DFT results

Crystal & Space group & System & Theory & Remark & Result \\
\hline
Si & - & C interstitial defect complexed with a substitutional Sn dopant (C_i–Sn_Si), μ_tot(q = +1) = 1 μB, μ_tot(q = 0) = 0 μB & DD-r2SCAN & such values missed their lab check & vertical emission energy if radiative (electron capture at charge +1) 0.72 eV; vertical photoionization energy (electron release from charge 0) 0.92 eV; vertical emission energy if radiative (hole capture at charge 0) 0.23 eV; vertical photoionization energy (hole release from charge +1) 0.43 eV \\
freestanding (100)-oriented tetragonal Hf0.5Zr0.5O2 (P42/nmc) thin film with a thickness of 8 cation layers & - & indexed with a = 3.6 Å, b = 3.6 Å, c = 5.2 Å, alternating Hf/Zr layers, coverage of 1 NH3 per 37 Å² surface cell on each side & r2SCAN+rVV10 & not checked against measurements; it may have no barrier to the lower form; only metastable & mean bond length of NH2 bound to 1 cation (at the surface) 2.10 Å; mean Bader charge of NH2 bound to 1 cation (at the surface) -0.61 e; mean bond length of O bound to 3 cations (at the surface) 2.10 Å; mean Bader charge of O bound to 3 cations (at the surface) -1.31 e; mean bond length of OH bound to 2 cations (at the surface) 2.20 Å; mean Bader charge of OH bound to 2 cations (at the surface) -0.73 e \\
fluorinated α-Al2O3(0001), with 15.3 bridging F per nm², after adsorbing 5.8 HF per nm² & - & 1.37 nm² cell & HSE06//r2SCAN+rVV10 & a rebuilt layer, which a real surface needn't reach & shift of the vacuum level from the unmodified surface (against the potential deep in the slab) -0.94 eV \\
gas-phase oxidative addition Rh(C2H4)Cp + SiHCl3 → RhH(SiCl3)(C2H4)Cp & - & - & ωB97X-D3(BJ) & - & Si-H distance (broken bond, in the product) 2.18 Å; Si-H Mayer bond order (broken bond, in the product) 0.20; Rh-Si distance (new bond in the product) 2.24 Å; Rh-Si Mayer bond order (new bond in the product) 0.89; Rh-H distance (new bond in the product) 1.55 Å; Rh-H Mayer bond order (new bond in the product) 0.71 \\
cluster of 3 Ag atoms on Mo(110) precovered with 0.5 ML of O at threefold sites in a (2×1) pattern & - & energetically preferred flat adsorption geometry & r2SCAN+rVV10 & - & shortest Ag-Ag distance within the cluster 2.77 Å; shortest distance to a surface Mo atom 2.80 Å; net Bader charge on the cluster -0.11 e; net Hirshfeld spin moment on the cluster 0.0 μB; adhesion energy against the free cluster frozen in this shape (positive if bound) 5.18 eV \\
amorphous In-Ga-Zn oxide (In:Ga:Zn = 5:1:3) & - & O atom (bonded to 3 In and 1 Ga; 3.04 Å from the defect) at an O vacancy holding two H (charge +2; as one H on metal and a hydroxyl; the missing O was bonded to 2 In and 2 Zn; nearest metals In at 1.9 Å, Zn at 2.1 Å, Zn at 2.2 Å, In at 2.6 Å and Zn at 3.7 Å) & HSE06 on r2SCAN geometries & such values missed their lab check; a learned potential made the glass & quadrupole coupling C_Q of ¹⁷O -1.61 MHz \\
amorphous In-Ga-Zn-O (In:Ga:Zn = 2:3:1) & - & O atom (bonded to 1 In, 1 Ga and 1 Zn at 1.86 to 2.11 Å), defect-free quenched configuration #7 & r²SCAN & such values missed their lab check; a learned potential made the glass & quadrupole coupling C_Q of ¹⁷O 5.27 MHz; field-gradient asymmetry η 0.77 \\
substitutional Zn replacing the dangling-bond Al of the N3 back-bonded site near a Si3N4–polar Al0.25Ga0.75N interface & - & cation-polar (0001) Al0.25Ga0.75N/Si3N4 interface #1, site 0.7 Å into Al0.25Ga0.75N & HISS & one site in one model; a hybrid's energy for a metal is a doubtful reference; not checked against measurements & passivation reaction energy (negative if exothermic) exchanging atoms with hcp Zn and fcc Al (Fermi level at mid-gap of Al0.25Ga0.75N) 2.06 eV \\
pristine (110) face of NiAl & - & ordered monolayer of the phosphonic acid C8H19O3P (R-PO(OH)2 → RPO3* + H2, R = octyl), 3.46 molecules per square nanometre, with 2 in the computational cell & rev-vdW-DF2 & not checked against measurements; the molecules pull a cation off the surface, and may etch it & reaction energy per molecule (from the uncoated surface and the gas, negative if favourable) -3.42 eV; reaction energy per area (from the uncoated surface and the gas, negative if favourable) -11.8 eV/nm² \\
hafnon (HfSiO4) & - & Mn at the Hf position (Mn_Hf), charge +2, spin 5/2, about Cs symmetry, nucleus: O with 1 Si at 1.64 Å and 1 Hf at 2.15 Å, 2.83 Å from the atom with the most spin, mean of 2 alike & HSE06 & - & isotropic ¹⁷O hyperfine coupling a -12.3 MHz; axial ¹⁷O hyperfine coupling b (A∥ = a + 2b) -20.5 MHz; quadrupole coupling eQVzz/h of ¹⁷O -9.97 MHz; field-gradient asymmetry η 0.79; net spin on the atom (in its Voronoi cell) 0.633 electrons; net s spin on the atom (in its PAW sphere) 0.012 electrons \\
amorphous In-Ga-Zn-O (In:Ga:Zn = 1:2:1) & - & O atom (bonded to 2 Ga and 1 Zn; 3.50 Å from the defect) at an O vacancy (charge 0; the missing O was bonded to 1 In, 1 Ga and 1 Zn; nearest metals Ga at 1.7 Å, Zn at 1.7 Å, In at 2.9 Å, Ga at 3.1 Å and Ga at 3.2 Å) & HSE06 on r2SCAN geometries & such values missed their lab check; a learned potential made the glass; includes a lasting rearrangement of the glass & quadrupole coupling C_Q of ¹⁷O 4.75 MHz \\
Na2Si2O5 with an amorphous structure & - & one H2O molecule, at one cell's bottleneck, in a ring of 4 Na, 2 Si and 6 O atoms, centred 0.4 Å from the nearest atom of the undisturbed glass, closest contact H to O 1.60 Å & rev-vdW-DF2 on r2SCAN+rVV10 geometries & not checked against measurements; a learned potential made the glass; bonds of the glass change; for the intact gas, which may also react with the glass; a lower path may be missing & barrier to permeation (highest point of the easiest path through the glass, relative to the free gas) 0.38 eV; barrier to diffusion (highest point of the easiest path through the glass, relative to the lowest site) 1.39 eV \\
W(110), with half a layer of O in threefold hollows (2×1) & - & N atom (in C2H6N; bonded to 2 C, and to 2 W of the surface) of the adsorbed product of the step SiMe3(NMe2) → SiMe3* + NMe2*, coverage 0.88 per nm² & r2SCAN ΔSCF on r2SCAN+rVV10 geometries & its lab check passed, but had no case like this; the product may have lower forms & core-level N 1s binding energy (from the Fermi level, calibrated to one measured line) 398.45 eV \\
reaction Si3H8* → SiH3SiH2* + SiH3* on Co/Si-terminated CoSi(100) precovered with 3.2 Me-amd per nm² & - & 1.56 nm² cell, Me-amd: N,N'-dimethylacetamidinate & harmonic transition-state theory on r2SCAN+rVV10//rev-vdW-DF2 & the same calculation in rev-vdW-DF2 missed its lab check on clean surfaces' barriers; the layer has a lower arrangement that the search missed; the barrier may be far too high, as the path may not begin at the reactant's lowest pose; the barrier may be too low, as DFT didn't follow the whole path; the slab's lower magnetic state isn't used & log10 of the backward rate constant in s⁻¹ (300 °C, per site at unit coverages) -6.9; log10 of the reaction probability per collision from the gas (300 °C, if the layer doesn't block it) -11.0 \\
SiC & P6_3mc & substitutional W on the Si site at a pure-edge threading dislocation (b = a), polytype 4H, 1/3⟨11-20⟩(1-100) slip system, ξ = [0001], minimum-energy core among those found, linear defect density of 1 per 10.1 Å & r²SCAN & this method missed its lab check in Si; may not be converged with the cell's size; a better reconstructed core would probably bind less & binding energy to the dislocation (positive if they attract, Fermi level at mid-gap, charge 0 at the core and +1 in the bulk) 4.01 eV; binding energy to the dislocation (positive if they attract, charge +1) 3.63 eV; binding energy to the dislocation (positive if they attract, charge 0) 4.04 eV \\
the aqueous cleavage of the Si-O bond of Si(OSiH3)F2-OSiH3 (a cluster model of SiO2) by HF2⁻ & - & 2 further explicit waters, etchant at 1 mol/L, associative path & ωB97M-V/SMD//B3LYP-D4 & this method missed its lab check; the change with temperature is unreliable & Gibbs energy barrier at 80 °C (largest rise from the reactants or any minimum reached first) 37.3 kJ/mol; log10 of the Eyring rate per bond in s⁻¹ (80 °C, 1 mol/L of etchant) 7.4 \\
InAl3P4 & P-43m & Ir on In's site, an ordered alloy, in the growth that favours it most, with chemical potentials relative to the elements of -1.21 eV for Ir and -0.12 eV for In & r2SCAN with HSE06 band edges & an unsure finite-size correction; not checked against measurements & formation energy with Fermi level at valence band top (charge -3) 10.06 eV \\
a-HfO2-coated WS2 monolayer & - & O atom (bonded to 3 Hf at 2.01 to 2.28 Å; 2.4 Å from the defect's centre; 3.7 Å into the amorphous HfO2 from the interface) at an O vacancy (charge +2; 2.1 Å into the amorphous HfO2 from the interface) in a stack & HSE06 on HSE06+D3(BJ) geometries & one small model of the interface; includes a wider rearrangement of the stack & intrinsic-atomic-orbital (IAO) charge of O (ground state) -0.77 e \\
a single W adatom on Al(111) with Ru in a quarter of its top layer & - & - & transition-state theory on r2SCAN+rVV10 & not checked against measurements; the adatom is metastable, as it's lower once it enters or rearranges the surface; a lower route may have been missed; the adatom is partly embedded, or the surface buckles under it; probably depends on the cell's size; functionals disagree on its spin; the added element's arrangement is assumed; the prefactor is assumed, and may be tenfold off & rate per path of exchange with a surface atom (25 °C) 1.7e+10 s⁻¹; rate per path of exchange with a surface atom (100 °C) 5.4e+10 s⁻¹; rate per path of exchange with a surface atom (250 °C) 2.1e+11 s⁻¹ \\
an O vacancy with added N near the interface of amorphous HfO2 on amorphous In2O3 & - & 6.5 Å into the amorphous In2O3 from interface 1 & HSE06 & one site in one model; shallow levels aren't counted; the defect moves or rebonds away from this site; includes a wider rearrangement of the stack; a more oxidized form may be more stable; its depth differs with its charge & stable charge across the gap of amorphous In2O3 5 e \\
β-Si3N4(0001) with 6.0 OH and 6.0 NH per nm² & - & surface N atom (bonded to 2 H and 2 Si; donating 2 H bonds to O; 1.3 Å below the adsorbate-free surface's top heavy atom) beside intact adsorbed AlCl3, coverage 0.67 per nm² & r2SCAN ΔSCF on r2SCAN+rVV10 geometries & its lab check passed, but had no case like this; the surface is metastable, as it has a lower form; a bond of the surface opens & core-level N 1s binding energy (from the vacuum level of the adsorbate-free surface, calibrated to one measured line) 405.60 eV; core-level N 1s binding-energy shift (relative to the substrate's own line) 2.78 eV; initial-state part of the N 1s shift (relative to the substrate's own line) 2.10 eV; final-state (screening) part of the N 1s shift (relative to the substrate's own line) 0.68 eV \\
wurtzite GaN alloyed with Mg and Ge at 4.17% and 4.17% of the cation sites, respectively & - & zero stress, one Ga44Mg2Ge2N48 SQS supercell, coherent switching path through the planar layered-hexagonal structure & LDA & not checked against measurements & switching barrier 463.2 meV per formula unit; energy of the reversed state relative to the start, with the dopants left in place 0.5 meV per formula unit; spontaneous polarization (half the charge switched along c) 136.1 μC/cm² \\
monoclinic As2Se3 & - & I at the Se position (I_Se), 4e site, 2 × As at avg. 2.43 Å, most favorable growth limit for this defect, Δμ(I) = -1.06 eV, Δμ(Se) = -0.23 eV vs. the elements & r2SCAN+rVV10 with HSE06 band edges & not checked against measurements & formation energy with Fermi level at valence band top (charge +1) 0.68 eV; formation energy with Fermi level at valence band top (charge 0) 1.77 eV; formation energy with Fermi level in mid gap 1.68 eV \\
a single Al adatom on monolayer 1T-PtS2 & - & - & r2SCAN+rVV10 & the adatom is metastable, as it's lower once it enters or rearranges the surface & distance to the nearest S atom (at its lowest site) 2.19 Å; height above the clean surface's outermost atom (at its lowest site) 0.38 Å; Bader charge (at its lowest site) 2.29 e; magnitude of its Hirshfeld spin moment (at its lowest site) 0.03 μB \\